{"formula": "Ti₄RuPd", "sg": "No. 123", "xc": "r²SCAN", "a [angstrom]": 3.079, "cell parameter along the c axis [angstrom]": 9.810, "theoretical density [g cm⁻³]": 7.125, "mean nearest-neighbour distance [angstrom]": 2.689, "shortest bond length from Ru to its first coordination sphere [angstrom]": 2.653, "maximum first-shell bond length around ruthenium [angstrom]": 2.653}
{"formula": "CaPdAg", "sg": "No. 74", "xc": "PET-OMat-S (machine-learned potential)", "enthalpy of formation [eV atom⁻¹]": -0.5}
{"formula": "Ag2Ga2TeSe3", "sg": "C2", "xc": "MACE-MPA-0 (machine-learned potential)", "enthalpy of formation [eV atom⁻¹]": -0.4}
{"formula": "Hf₄Si₂CN", "sg": "No. 164", "xc": "PET-MAD-S 1.6 (machine-learned potential)", "remark": "without LO-TO splitting", "highest optical phonon frequency at Γ [1/cm]": 569}
{"formula": "SnTe", "sg": "No. 156", "experiment": "SnTe (Fm-3m): formation enthalpy = -14.5 kcal/mol (298 K)", "xc": "DFT-LDA", "enthalpy of formation [eV atom⁻¹]": -0.2}
{"formula": "FrLiMgTeSe", "sg": "C2221", "xc": "r²SCAN", "calculated energy gap [eV]": 3.0}
{"formula": "NiSn", "sg": "No. 194", "case": "+1.5% uniaxial strain along [0001]", "xc": "GGA-PBEsol", "electronic density of states near the Fermi level (within about 0.2 eV) [states/eV per atom]": 0.527, "mean Fermi velocity ⟨vF⟩ [10⁵ m/s]": 6.907, "E(ε) − E(0) [meV atom⁻¹]": 1.513, "longitudinal stress in uniaxial tension (+) or compression (−) [GPa]": 1.979}
{"formula": "SiBr₃", "sg": "No. 148", "xc": "evGW@r²SCAN", "calculated lowest direct bandgap [eV]": 7.715}
{"formula": "InP", "case": "-2.25% biaxial strain in the (110) plane", "xc": "r²SCAN", "E(ε) − E(0) [meV atom⁻¹]": 11.26, "⟨σ∥⟩ (tension positive) [GPa]": -3.124}
{"formula": "LiNb₃O₈", "sg": "No. 15", "xc": "HSE", "remark": "without LO-TO splitting", "highest optical phonon frequency at Γ [1/cm]": 915}
{"formula": "Pt2Mo-type VNi2", "sg": "Immm", "case": "-1.6% biaxial strain in the (010) plane", "xc": "r²SCAN", "maximum first-shell bond length around nickel [angstrom]": 2.518, "strain perpendicular to the (010) plane [%]": 2.171}
{"formula": "Al2SSe2", "sg": "Cc", "case": "-2% biaxial strain in the (010) plane", "xc": "r²SCAN", "static k value": 8}
{"formula": "2H-WSe2", "sg": "P63/mmc", "case": "+3% biaxial strain in the (0001) plane", "xc": "r²SCAN+rVV10", "strain perpendicular to the (0001) plane [%]": -1.316}
{"formula": "Ba₂MgSbO₆", "sg": "No. 225", "xc": "r²SCAN+D3(BJ)", "electronic density of states near the Fermi level (within about 0.2 eV) [states/eV per atom]": 0.768}
{"formula": "BaPdP", "sg": "No. 187", "xc": "PET-OMat-S (machine-learned potential)", "G_Hill [GPa]": 23.14, "aggregate Young's modulus Y (VRH) [GPa]": 61.86, "elastic stiffness c11 [GPa]": 108.4, "elastic stiffness c12 [GPa]": 71.38, "elastic stiffness c13 [GPa]": 33.23, "elastic stiffness c33 [GPa]": 89.49}
{"formula": "CoWMo₆", "sg": "No. 12", "xc": "EAM (force field)", "remark": "not the ground state", "bulk modulus K [GPa]": 239}